amorphous In-Ga-Zn oxide (In:Ga:Zn = 1:4:1), O atom (bonded to 1 In, 2 Ga and 1 Zn; 3.08 Å from the defect) at an O vacancy (charge 0; the missing O was bonded to 1 In and 3 Ga; nearest metals Ga at 1.5 Å, Ga at 2.0 Å, Ga at 2.4 Å, In at 2.5 Å and Ga at 3.2 Å) by r2SCAN (remark: not checked against measurements; a learned potential made the glass; with the core hole its sign may differ) => initial-state ΔBE(O 1s) vs. the O mean in the defect-free film -0.21 eV, initial-state O 1s core-level binding energy shift relative to the same atom in the defect-free structure -0.32 eV
amorphous gallium zinc oxide with an atomic Ga:Zn ratio of 1:5, O atom (bonded to 4 Zn; 3.23 Å from the defect) at an O vacancy (charge 0; the missing O was bonded to 4 Zn; nearest metals Zn at 1.5 Å, Zn at 1.7 Å, Zn at 2.4 Å, Zn at 2.9 Å and Zn at 3.0 Å) by r2SCAN (remark: not checked against measurements; a learned potential made the glass; includes a lasting rearrangement of the glass; with the core hole its sign may differ) => initial-state ΔBE(O 1s) vs. the O mean in the defect-free film 0.29 eV, initial-state O 1s core-level binding energy shift relative to the same atom in the defect-free structure 0.26 eV
amorphous indium gallium oxide with an atomic In:Ga ratio of 3:1, O atom (bonded to 2 In and 1 Ga; 2.99 Å from the defect) at interstitial H (charge -1; as H on metal; nearest metals In at 1.9 Å, In at 1.9 Å, In at 2.4 Å, In at 3.1 Å and In at 3.2 Å) by r2SCAN (remark: not checked against measurements; a learned potential made the glass; usually not the lowest form at this charge; without the cell's charged background, about 0.2 eV higher per unit of positive charge; with the core hole its sign may differ) => initial-state ΔBE(O 1s) vs. the O mean in the defect-free film -0.44 eV, initial-state O 1s core-level binding energy shift relative to the same atom in the defect-free structure -0.09 eV
amorphous In-Zn oxide (In:Zn = 1:2), O atom (bonded to 2 In and 2 Zn; 2.77 Å from the defect) at interstitial H (charge +1; as a hydroxyl; nearest metals Zn at 2.4 Å, Zn at 2.5 Å, Zn at 2.5 Å, In at 2.6 Å and Zn at 2.6 Å) by r2SCAN (remark: not checked against measurements; a learned potential made the glass; without the cell's charged background, about 0.2 eV higher per unit of positive charge; with the core hole its sign may differ) => initial-state ΔBE(O 1s) vs. the O mean in the defect-free film 0.05 eV, initial-state O 1s core-level binding energy shift relative to the same atom in the defect-free structure 0.05 eV
a-InGaZnO (In:Ga:Zn = 1:1:4), O atom (bonded to 1 In, 2 Ga and 1 Zn; 3.49 Å from the defect) at interstitial H (charge -1; as a hydroxyl; nearest metals Ga at 2.5 Å, Zn at 2.6 Å, Zn at 2.6 Å, Zn at 2.9 Å and Ga at 2.9 Å) by r2SCAN (remark: not checked against measurements; a learned potential made the glass; it may ionize in a larger cell; metals trap two of the electrons, and in HSE06 such forms are almost never as stable as charge +1; without the cell's charged background, about 0.2 eV higher per unit of positive charge; with the core hole its sign may differ) => initial-state ΔBE(O 1s) vs. the O mean in the defect-free film 0.06 eV, initial-state O 1s core-level binding energy shift relative to the same atom in the defect-free structure -0.20 eV
amorphous indium gallium oxide with an atomic In:Ga ratio of 2:1, O atom (bonded to 2 In and 1 Ga; to 3 In and 1 Ga without the defect; 3.78 Å from the defect) at an O vacancy with one H 4.3 Å away (charge -1; as H on metal; the missing O was bonded to 2 In and 1 Ga; the metals nearest to the vacant site are In at 1.8 Å, In at 2.0 Å, In at 2.2 Å, In at 2.3 Å and In at 3.8 Å) by r2SCAN (remark: not checked against measurements; a learned potential made the glass; it may ionize in a larger cell; metals trap two of the electrons, and in HSE06 such forms are almost never as stable as charge +1; without the cell's charged background, about 0.2 eV higher per unit of positive charge; with the core hole its sign may differ) => initial-state ΔBE(O 1s) vs. the O mean in the defect-free film 0.16 eV, initial-state O 1s core-level binding energy shift relative to the same atom in the defect-free structure -0.43 eV
amorphous indium zinc oxide with an atomic In:Zn ratio of 1:5, O atom (bonded to 2 In and 2 Zn; 2.86 Å from the defect) at interstitial H (charge +1; as a hydroxyl; nearest metals Zn at 2.3 Å, Zn at 2.4 Å, In at 2.5 Å, In at 2.7 Å and Zn at 2.9 Å) by r2SCAN (remark: not checked against measurements; a learned potential made the glass; without the cell's charged background, about 0.2 eV higher per unit of positive charge; with the core hole its sign may differ) => initial-state ΔBE(O 1s) vs. the O mean in the defect-free film 0.10 eV, initial-state O 1s core-level binding energy shift relative to the same atom in the defect-free structure 0.03 eV
a-InGaZnO (In:Ga:Zn = 4:1:1), O atom (bonded to 2 In, 1 Ga and 1 Zn; 3.07 Å from the defect) at an O vacancy (charge +2; the missing O was bonded to 3 In; nearest metals In at 2.3 Å, In at 2.4 Å, In at 2.8 Å, In at 3.6 Å and In at 3.6 Å) by r2SCAN (remark: not checked against measurements; a learned potential made the glass; includes a lasting rearrangement of the glass; without the cell's charged background, about 0.2 eV higher per unit of positive charge; with the core hole its sign may differ) => initial-state ΔBE(O 1s) vs. the O mean in the defect-free film 0.41 eV, initial-state O 1s core-level binding energy shift relative to the same atom in the defect-free structure 0.49 eV
a-InGaZnO (In:Ga:Zn = 1:3:2), O atom (bonded to 1 In and 2 Ga; 3.61 Å from the defect) at interstitial H (charge +1; as a hydroxyl; nearest metals Zn at 2.2 Å, Zn at 2.4 Å, In at 2.6 Å, Zn at 2.6 Å and Ga at 2.9 Å) by r2SCAN (remark: not checked against measurements; a learned potential made the glass; without the cell's charged background, about 0.2 eV higher per unit of positive charge; with the core hole its sign may differ) => initial-state ΔBE(O 1s) vs. the O mean in the defect-free film -0.10 eV, initial-state O 1s core-level binding energy shift relative to the same atom in the defect-free structure -0.08 eV
non-crystalline In₂O₃, O atom (bonded to 3 In; 2.80 Å from the defect) at an O vacancy holding two H (charge +2; as one H on metal and a hydroxyl; the missing O was bonded to 3 In; nearest metals In at 2.2 Å, In at 2.3 Å, In at 2.4 Å, In at 3.2 Å and In at 3.2 Å) by r2SCAN (remark: not checked against measurements; a learned potential made the glass; without the cell's charged background, about 0.2 eV higher per unit of positive charge; with the core hole its sign may differ) => initial-state ΔBE(O 1s) vs. the O mean in the defect-free film -0.05 eV, initial-state O 1s core-level binding energy shift relative to the same atom in the defect-free structure 0.36 eV
amorphous indium gallium oxide with an atomic In:Ga ratio of 1:2, O atom (bonded to 1 In and 2 Ga; 3.89 Å from the defect) at interstitial H (charge -1; as a hydroxyl; nearest metals Ga at 2.5 Å, In at 2.7 Å, Ga at 3.1 Å, In at 3.2 Å and Ga at 3.2 Å) by r2SCAN (remark: not checked against measurements; a learned potential made the glass; the structure isn't a minimum in HSE06; metals trap two of the electrons, and in HSE06 such forms are almost never as stable as charge +1; includes a lasting rearrangement of the glass; without the cell's charged background, about 0.2 eV higher per unit of positive charge; with the core hole its sign may differ) => initial-state ΔBE(O 1s) vs. the O mean in the defect-free film -0.53 eV, initial-state O 1s core-level binding energy shift relative to the same atom in the defect-free structure -0.30 eV
amorphous indium zinc oxide with an atomic In:Zn ratio of 2:1, O atom (bonded to 3 In and 1 Zn; 2.75 Å from the defect) at an O vacancy holding one H (charge +1; as H on metal; the missing O was bonded to 3 In and 1 Zn; nearest metals In at 2.1 Å, Zn at 2.4 Å, In at 2.6 Å, In at 2.7 Å and In at 3.0 Å) by r2SCAN (remark: not checked against measurements; a learned potential made the glass; includes a lasting rearrangement of the glass; without the cell's charged background, about 0.2 eV higher per unit of positive charge; with the core hole its sign may differ) => initial-state ΔBE(O 1s) vs. the O mean in the defect-free film 0.74 eV, initial-state O 1s core-level binding energy shift relative to the same atom in the defect-free structure 0.35 eV
a-InGaZnO (In:Ga:Zn = 2:1:3), O atom (bonded to 2 In, 1 Ga and 1 Zn; 2.83 Å from the defect) at an O vacancy holding one H (charge +1; as H on metal; the missing O was bonded to 2 In and 1 Ga; nearest metals In at 2.1 Å, In at 2.3 Å, Ga at 2.7 Å, Zn at 3.0 Å and Ga at 3.2 Å) by r2SCAN (remark: not checked against measurements; a learned potential made the glass; includes a lasting rearrangement of the glass; without the cell's charged background, about 0.2 eV higher per unit of positive charge; with the core hole its sign may differ) => initial-state ΔBE(O 1s) vs. the O mean in the defect-free film -0.31 eV, initial-state O 1s core-level binding energy shift relative to the same atom in the defect-free structure 0.19 eV
amorphous gallium zinc oxide with an atomic Ga:Zn ratio of 2:1, O atom (bonded to 2 Ga and 1 Zn; to 3 Ga and 1 Zn without the defect; 1.94 Å from the defect) at an O vacancy (charge +2; the missing O was bonded to 2 Ga and 1 Zn; nearest metals Zn at 1.7 Å, Ga at 2.2 Å, Ga at 2.6 Å, Ga at 3.1 Å and Zn at 3.1 Å) by r2SCAN (remark: not checked against measurements; a learned potential made the glass; includes a lasting rearrangement of the glass; without the cell's charged background, about 0.2 eV higher per unit of positive charge; with the core hole its sign may differ) => initial-state ΔBE(O 1s) vs. the O mean in the defect-free film -0.24 eV, initial-state O 1s core-level binding energy shift relative to the same atom in the defect-free structure -0.02 eV
amorphous gallium zinc oxide with an atomic Ga:Zn ratio of 1:2, O atom (bonded to 1 Ga and 2 Zn; 3.76 Å from the defect) at an O vacancy holding one H (charge +1; as H on metal; the missing O was bonded to 1 Ga and 2 Zn; nearest metals Ga at 1.7 Å, Zn at 1.9 Å, Zn at 3.3 Å, Zn at 3.3 Å and Ga at 3.3 Å) by r2SCAN (remark: not checked against measurements; a learned potential made the glass; without the cell's charged background, about 0.2 eV higher per unit of positive charge; with the core hole its sign may differ) => initial-state ΔBE(O 1s) vs. the O mean in the defect-free film -0.04 eV, initial-state O 1s core-level binding energy shift relative to the same atom in the defect-free structure -0.13 eV
amorphous Ga-Zn oxide (Ga:Zn = 5:1), O atom (bonded to 3 Ga; 3.50 Å from the defect) at interstitial H (charge +1; as a hydroxyl; nearest metals Ga at 2.4 Å, Zn at 2.6 Å, Ga at 2.6 Å, Zn at 3.1 Å and Ga at 3.1 Å) by r2SCAN (remark: not checked against measurements; a learned potential made the glass; includes a lasting rearrangement of the glass; without the cell's charged background, about 0.2 eV higher per unit of positive charge; with the core hole its sign may differ) => initial-state ΔBE(O 1s) vs. the O mean in the defect-free film 0.43 eV, initial-state O 1s core-level binding energy shift relative to the same atom in the defect-free structure 0.16 eV
a-InGaZnO (In:Ga:Zn = 5:1:6), O atom (bonded to 3 In and 1 Zn; 3.96 Å from the defect) at interstitial H (charge +1; as a hydroxyl; nearest metals Zn at 2.2 Å, In at 2.5 Å, Zn at 2.5 Å, In at 2.5 Å and In at 2.6 Å) by r2SCAN (remark: not checked against measurements; a learned potential made the glass; without the cell's charged background, about 0.2 eV higher per unit of positive charge; with the core hole its sign may differ) => initial-state ΔBE(O 1s) vs. the O mean in the defect-free film 0.14 eV, initial-state O 1s core-level binding energy shift relative to the same atom in the defect-free structure -0.01 eV
a-InGaZnO (In:Ga:Zn = 2:1:1), O atom (bonded to 2 In, 1 Ga and 1 Zn; 3.25 Å from the defect) at an O vacancy (charge 0; the missing O was bonded to 1 In, 2 Ga and 1 Zn; nearest metals Ga at 1.6 Å, Ga at 1.6 Å, In at 2.2 Å, Zn at 2.4 Å and In at 3.7 Å) by r2SCAN (remark: not checked against measurements; a learned potential made the glass; with the core hole its sign may differ) => initial-state ΔBE(O 1s) vs. the O mean in the defect-free film 0.56 eV, initial-state O 1s core-level binding energy shift relative to the same atom in the defect-free structure 0.06 eV
amorphous indium gallium oxide with an atomic In:Ga ratio of 1:1, O atom (bonded to 2 In and 1 Ga; 3.83 Å from the defect) at an O vacancy (charge +2; the missing O was bonded to 1 In and 2 Ga; nearest metals In at 2.2 Å, Ga at 2.4 Å, Ga at 2.8 Å, In at 2.9 Å and In at 3.4 Å) by r2SCAN (remark: not checked against measurements; a learned potential made the glass; includes a lasting rearrangement of the glass; without the cell's charged background, about 0.2 eV higher per unit of positive charge; with the core hole its sign may differ) => initial-state ΔBE(O 1s) vs. the O mean in the defect-free film -0.13 eV, initial-state O 1s core-level binding energy shift relative to the same atom in the defect-free structure 0.04 eV
amorphous indium gallium oxide with an atomic In:Ga ratio of 1:5, O atom (bonded to 1 In and 2 Ga; 2.68 Å from the defect) at an O vacancy (charge +2; the missing O was bonded to 1 In and 2 Ga; nearest metals Ga at 2.4 Å, Ga at 2.6 Å, In at 2.6 Å, In at 3.0 Å and Ga at 3.1 Å) by r2SCAN (remark: not checked against measurements; a learned potential made the glass; includes a lasting rearrangement of the glass; without the cell's charged background, about 0.2 eV higher per unit of positive charge; with the core hole its sign may differ) => initial-state ΔBE(O 1s) vs. the O mean in the defect-free film 0.04 eV, initial-state O 1s core-level binding energy shift relative to the same atom in the defect-free structure -0.13 eV
amorphous In-Ga-Zn oxide (In:Ga:Zn = 3:1:1), O atom (bonded to 3 In and 1 Zn; 3.30 Å from the defect) at interstitial H (charge -1; as a hydroxyl; nearest metals In at 2.7 Å, In at 2.7 Å, In at 2.7 Å, In at 2.8 Å and Ga at 3.1 Å) by r2SCAN (remark: not checked against measurements; a learned potential made the glass; metals trap two of the electrons, and in HSE06 such forms are almost never as stable as charge +1; includes a lasting rearrangement of the glass; without the cell's charged background, about 0.2 eV higher per unit of positive charge; with the core hole its sign may differ) => initial-state ΔBE(O 1s) vs. the O mean in the defect-free film 0.02 eV, initial-state O 1s core-level binding energy shift relative to the same atom in the defect-free structure 0.13 eV
amorphous In-Ga-Zn oxide (In:Ga:Zn = 1:1:2), O atom (bonded to 3 In and 1 Zn; 2.68 Å from the defect) at interstitial H (charge -1; as a hydroxyl; nearest metals Zn at 2.4 Å, In at 2.6 Å, In at 2.7 Å, Ga at 2.9 Å and Zn at 2.9 Å) by r2SCAN (remark: not checked against measurements; a learned potential made the glass; it may ionize in a larger cell; metals trap two of the electrons, and in HSE06 such forms are almost never as stable as charge +1; includes a lasting rearrangement of the glass; without the cell's charged background, about 0.2 eV higher per unit of positive charge; with the core hole its sign may differ) => initial-state ΔBE(O 1s) vs. the O mean in the defect-free film -0.08 eV, initial-state O 1s core-level binding energy shift relative to the same atom in the defect-free structure 0.20 eV
a-InGaZnO (In:Ga:Zn = 10:1:1), O atom (bonded to 4 In; 3.85 Å from the defect) at an O vacancy holding one H (charge -1; as H on metal; the missing O was bonded to 4 In; nearest metals In at 1.7 Å, In at 1.9 Å, In at 2.6 Å, In at 2.6 Å and In at 4.0 Å) by r2SCAN (remark: not checked against measurements; a learned potential made the glass; it may ionize in a larger cell; metals trap two of the electrons, and in HSE06 such forms are almost never as stable as charge +1; without the cell's charged background, about 0.2 eV higher per unit of positive charge; with the core hole its sign may differ) => initial-state ΔBE(O 1s) vs. the O mean in the defect-free film 0.30 eV, initial-state O 1s core-level binding energy shift relative to the same atom in the defect-free structure -0.18 eV
a-InGaZnO (In:Ga:Zn = 2:1:2), O atom (bonded to 1 In, 1 Ga and 2 Zn; 2.48 Å from the defect) at an O vacancy holding one H (charge +1; as H on metal; the missing O was bonded to 1 Ga and 3 Zn; nearest metals Zn at 2.0 Å, Zn at 2.2 Å, Ga at 2.3 Å, Zn at 2.7 Å and Zn at 3.3 Å) by r2SCAN (remark: not checked against measurements; a learned potential made the glass; without the cell's charged background, about 0.2 eV higher per unit of positive charge; with the core hole its sign may differ) => initial-state ΔBE(O 1s) vs. the O mean in the defect-free film -0.04 eV, initial-state O 1s core-level binding energy shift relative to the same atom in the defect-free structure 0.45 eV
amorphous gallium zinc oxide with an atomic Ga:Zn ratio of 1:1, O atom (bonded to 2 Ga and 2 Zn; 3.06 Å from the defect) at an O vacancy holding two H (charge 0; as two H on metals; the missing O was bonded to 2 Ga and 1 Zn; nearest metals Ga at 1.8 Å, Zn at 2.0 Å, Zn at 3.0 Å, Zn at 3.1 Å and Ga at 3.2 Å) by r2SCAN (remark: not checked against measurements; a learned potential made the glass; includes a lasting rearrangement of the glass; with the core hole its sign may differ) => initial-state ΔBE(O 1s) vs. the O mean in the defect-free film 1.01 eV, initial-state O 1s core-level binding energy shift relative to the same atom in the defect-free structure -0.05 eV
amorphous indium zinc oxide with an atomic In:Zn ratio of 5:1, O atom (bonded to 2 In and 2 Zn; 2.89 Å from the defect) at an O vacancy holding one H (charge +1; as H on metal; the missing O was bonded to 3 In; nearest metals In at 2.0 Å, In at 2.3 Å, In at 2.3 Å, Zn at 3.0 Å and In at 3.4 Å) by r2SCAN (remark: not checked against measurements; a learned potential made the glass; without the cell's charged background, about 0.2 eV higher per unit of positive charge; with the core hole its sign may differ) => initial-state ΔBE(O 1s) vs. the O mean in the defect-free film -0.06 eV, initial-state O 1s core-level binding energy shift relative to the same atom in the defect-free structure 0.12 eV
amorphous In-Ga-Zn oxide (In:Ga:Zn = 1:3:6), O atom (bonded to 1 Ga and 2 Zn; to 1 Ga and 3 Zn without the defect; 2.81 Å from the defect) at an O vacancy holding one H (charge -1; as H on metal; the missing O was bonded to 1 Ga and 3 Zn; nearest metals Zn at 1.7 Å, Ga at 1.8 Å, Zn at 2.1 Å, Zn at 2.1 Å and Ga at 3.4 Å) by r2SCAN (remark: not checked against measurements; a learned potential made the glass; it may ionize in a larger cell; metals trap two of the electrons, and in HSE06 such forms are almost never as stable as charge +1; without the cell's charged background, about 0.2 eV higher per unit of positive charge; with the core hole its sign may differ) => initial-state ΔBE(O 1s) vs. the O mean in the defect-free film -0.57 eV, initial-state O 1s core-level binding energy shift relative to the same atom in the defect-free structure -0.13 eV
a-InGaZnO (In:Ga:Zn = 3:1:2), O atom (bonded to 2 In and 1 Ga; 2.70 Å from the defect) at an O vacancy holding two H (charge +2; as one H on metal and a hydroxyl; the missing O was bonded to 1 In and 2 Zn; nearest metals Zn at 1.9 Å, Zn at 2.0 Å, In at 2.1 Å, In at 3.3 Å and Ga at 3.4 Å) by r2SCAN (remark: not checked against measurements; a learned potential made the glass; without the cell's charged background, about 0.2 eV higher per unit of positive charge; with the core hole its sign may differ) => initial-state ΔBE(O 1s) vs. the O mean in the defect-free film -0.39 eV, initial-state O 1s core-level binding energy shift relative to the same atom in the defect-free structure 0.09 eV
non-crystalline Ga₂O₃, O atom (bonded to 3 Ga; 3.88 Å from the defect) at interstitial H (charge -1; as a hydroxyl; nearest metals Ga at 2.5 Å, Ga at 2.6 Å, Ga at 2.9 Å, Ga at 3.2 Å and Ga at 3.2 Å) by r2SCAN (remark: not checked against measurements; a learned potential made the glass; it may ionize in a larger cell; metals trap two of the electrons; without the cell's charged background, about 0.2 eV higher per unit of positive charge; with the core hole its sign may differ) => initial-state ΔBE(O 1s) vs. the O mean in the defect-free film -0.07 eV, initial-state O 1s core-level binding energy shift relative to the same atom in the defect-free structure -0.01 eV
a-InGaZnO (In:Ga:Zn = 2:3:1), O atom (bonded to 2 In, 1 Ga and 1 Zn; 2.67 Å from the defect) at interstitial H (charge -1; as a hydroxyl; nearest metals Ga at 2.1 Å, Ga at 2.3 Å, In at 2.4 Å, Zn at 2.7 Å and Zn at 3.2 Å) by r2SCAN (remark: not checked against measurements; a learned potential made the glass; the structure isn't a minimum in HSE06; metals trap two of the electrons, and in HSE06 such forms are almost never as stable as charge +1; without the cell's charged background, about 0.2 eV higher per unit of positive charge; with the core hole its sign may differ) => initial-state ΔBE(O 1s) vs. the O mean in the defect-free film 0.03 eV, initial-state O 1s core-level binding energy shift relative to the same atom in the defect-free structure 0.04 eV
amorphous In-Ga-Zn oxide (In:Ga:Zn = 3:2:1), O atom (neighbours Ga at 1.88 Å (which has 4 O), Ga at 2.01 Å (5 O), In at 2.13 Å (5 O), In at 2.48 Å (5 O); 3.34 Å from the defect) at an O vacancy holding one H (charge +1; as H on metal; the missing O was bonded to 1 In, 1 Ga and 2 Zn; nearest metals In at 2.0 Å, Zn at 2.1 Å, Zn at 2.3 Å, Ga at 2.5 Å and In at 3.6 Å) by r2SCAN (remark: not checked against measurements; a learned potential made the glass; includes a lasting rearrangement of the glass; without the cell's charged background, about 0.2 eV higher per unit of positive charge; with the core hole its sign may differ) => initial-state ΔBE(O 1s) vs. the O mean in the defect-free film 0.99 eV, initial-state O 1s core-level binding energy shift relative to the same atom in the defect-free structure -0.37 eV
non-crystalline InGaZnO₄, O atom (bonded to 2 Ga and 1 Zn; 3.53 Å from the defect) at an O vacancy (charge +2; the missing O was bonded to 1 In and 2 Zn; nearest metals Zn at 2.0 Å, In at 2.2 Å, Zn at 2.4 Å, Ga at 2.7 Å and Ga at 2.7 Å) by r2SCAN (remark: not checked against measurements; a learned potential made the glass; without the cell's charged background, about 0.2 eV higher per unit of positive charge; with the core hole its sign may differ) => initial-state ΔBE(O 1s) vs. the O mean in the defect-free film 0.19 eV, initial-state O 1s core-level binding energy shift relative to the same atom in the defect-free structure 0.07 eV